Simulation summary

| formula | symmetry | system | theory | remark | result |
|---|---|---|---|---|---|
| fluorinated β-Ga2O3(010) with 11.6×10¹⁴ F/cm² | - | ligand transfer F* + BCl3 → Cl* + BFCl2, which hands Cl to a top Ga atom (originally bonded to 3 F and 2 O), lateral cell area of 1.37 nm² | ωB97M-V//r2SCAN+rVV10 | not checked against measurements; the surface is metastable, as it has a lower form | energy of the lowest-energy bound state located relative to the separated reactants -1.95 eV |
| BN | F-43m | N on B's site, charge +1, spin 1/2, about C3v symmetry, nucleus: N with 3 N at 1.46 Å, part of the defect, 2.03 Å from the atom with the most spin | PBEsol on HSE06 geometries | - | ¹⁴N Fermi contact hyperfine constant 121 MHz; dipolar hyperfine coupling T of ¹⁴N (A∥ = A_iso + 2T) 18.5 MHz; e²Qq/h (¹⁴N) -6.77 MHz; integrated spin magnetization in the atom's Voronoi volume 0.307 electrons |
| diamond cubic Si | Fd-3m | Pt on Si's site next to Sb on Si's site, in its lowest form at each charge | DD-r2SCAN | the spin is unsure | ΔV_rel (q = -1, EF = EV) 10.5 Å^3; charge-state -1 relaxation volume, Fermi level pinned to the conduction band edge 13.2 Å^3; min. slope of formation energy vs. (001) biaxial tensile strain across orientational variants of the defect, q = -1, EF = VBM -204 meV/%; largest (most positive) strain derivative of the formation energy among defect orientations, (001) biaxial tension, charge state -1, Fermi level at the valence band maximum -21 meV/%; strain derivative of the defect formation energy for uniaxial stress along [110] (tensile strain positive), charge state -1, EF at the VBM, minimum over defect orientations -112 meV/%; maximum strain derivative of the defect formation energy over orientations, uniaxial tension along [110], charge state -1, Fermi level at the VBM 33 meV/% |
| amorphous Ga-Zn oxide (Ga:Zn = 1:5) | - | Zn atom (neighbours O at 1.91, 1.99 and 2.05 Å; H at 1.69 Å; nearest metal Ga at 2.89 Å; 1.69 Å from the defect) at an O vacancy holding one H (charge -1; as H on metal; the missing O was bonded to 1 Ga and 3 Zn; nearest metals Ga at 1.6 Å, Zn at 1.7 Å, Zn at 2.1 Å, Zn at 2.2 Å and Zn at 3.0 Å) | DFT-r2SCAN | not checked against measurements; a learned potential made the glass; it may ionize in a larger cell; metals trap two of the electrons, and in HSE06 such forms are almost never as stable as charge +1; without the cell's charged background, about 0.2 eV higher per unit of positive charge; with the core hole its sign may differ | Zn 1s XPS binding energy shift (initial-state approximation) referenced to the mean of all Zn sites in the defect-free film 0.60 eV; Zn 1s BE shift (initial state only, same atom, defective minus pristine) 0.00 eV |
| rhombohedral AlLaO3 | - | substitutional Ni on the Al site, most stable geometry for each charge state | DFT-r2SCAN | rough, as the host's stress is far from linear; not checked against measurements | lowest principal value of the defect elastic dipole, q = +1, Fermi energy at the valence-band maximum (expansion positive) -1.2 eV; intermediate principal double-force moment of the defect (elastic dipole, positive = expansive), charge +1, Fermi level at the top of the valence band -0.2 eV; most positive principal value of the elastic dipole tensor for charge state +1, Fermi level pinned at the VBM (positive for an expansive defect) -0.2 eV |
| MgO | Fm-3m | Ge on Mg's site, net spin 0 μB at charge +2 and 1 μB at charge +1 | DFT-r2SCAN | one charge is never the lowest (negative U); such barriers missed their lab check, and real ones can be far lower | hole capture barrier Eb (classical, CCD, initial charge state q = +1) 0.43 eV |
| monoclinic HfO2 | P21/c, no. 14 | pair made of substitutional W on the Hf site and substitutional Si on the Hf site, charge +1, spin 1/2, about C1 symmetry, nucleus: Hf with 7 O at 2.06 to 2.28 Å, 3.43 Å from the atom with the most spin | DD-PBE0 on HSE06 geometries | - | integrated spin magnetization in the atom's Voronoi volume 0.005 electrons |
| amorphous indium gallium zinc oxide with an atomic ratio of In:Ga:Zn = 2:1:1 | - | In atom (bonded to 5 O; to 6 O without the defect; 3.23 Å from the defect) at an O vacancy holding two H (charge 0; as two H on metals; the missing O was bonded to 3 In; nearest metals In at 1.9 Å, In at 2.1 Å, In at 2.3 Å, In at 3.1 Å and Ga at 3.4 Å) | DFT-r2SCAN | not checked against measurements; a learned potential made the glass; with the core hole its sign may differ | In 1s XPS binding energy shift (initial-state approximation) referenced to the mean of all In sites in the defect-free film -0.23 eV; In 1s BE shift (initial state only, same atom, defective minus pristine) 0.05 eV |
| the reaction Si3H8* → SiH3SiH2SiH2* + H* on Si-terminated TaSi2(10-12) precovered with 6.5 I per nm² | - | 1.53 nm² cell | harmonic transition-state theory on rev-vdW-DF2 | this method missed its lab check on clean surfaces' barriers; the surface itself rearranges; the search may have missed a lower arrangement of the layer; the barrier may be far too high, as the top wasn't joined to the reactant; no saddle, as the path falls straight to the products; further bonds break past the saddle | log10 of the reactive sticking probability at 300 °C, assuming no blocking by the layer -17.8 |
| α-cristobalite SiO2(101) with 4.9 single silanols per nm² | - | band of the C-C stretch of CH bonded to two C and Hf (the lower in wavenumber of 2 such; 2 modes per cell) at the reacting site after the step O-Hf(C5H5)2Cl* + H2O → O-Hf(C5H5)2(OH)* + HCl (earlier: HfCp2Cl2 binds at O-H and loses Cl as HCl), 1.6 nm² cell | DFT-PBEsol | another conformer than in r2SCAN+rVV10; the product may have lower forms | avg. bond length (stretching bonds) 1.418 Å |
| amorphous indium-gallium oxide (3:1 In:Ga) | - | In atom (bonded to 5 O; 3.84 Å from the defect) at an O vacancy holding one H (charge +1; as H on metal; the missing O was bonded to 3 In and 1 Ga; nearest metals In at 2.0 Å, In at 2.4 Å, Ga at 2.5 Å, In at 2.6 Å and In at 2.8 Å) | HSE06 on r2SCAN geometries | such values missed their lab check, which had only other elements; a learned potential made the glass; includes a lasting rearrangement of the glass | ¹¹⁵In quadrupole coupling C_Q (eQV_zz/h) -220 MHz |
| amorphous gallium-zinc oxide (1:2 Ga:Zn) | - | Zn atom (bonded to 5 O; 3.83 Å from the defect) at an O vacancy (charge +2; the missing O was bonded to 1 Ga and 3 Zn; nearest metals Ga at 2.1 Å, Zn at 2.3 Å, Zn at 2.4 Å, Zn at 2.5 Å and Zn at 3.2 Å) | HSE06 on r2SCAN geometries | such values missed their lab check; a learned potential made the glass | C_Q(⁶⁷Zn) -25.2 MHz |